DFT results

According to revPBE, monoclinic InScBN3 in Cm, No. 8 has a calculated band gap of 1.7 eV.
According to hybrid DFT (HSE06), indium(III) antimonide-I has a calculated band gap of 0.3 eV. In the lab, it shows a band gap of 0.17 eV (298 K).